Computed values

crystal & symmetry & method & result \\
\hline
Ta$_4$CrSi$_3$ & No. 140 & r²SCAN & modulus of rigidity (G) 119 GPa; Young's modulus of elasticity 299 GPa \\
Mg$_4$InGa$_7$Te$_{16}$ & No. 1 & r²SCAN & ΔE$_f$ -0.6 eV atom⁻¹ \\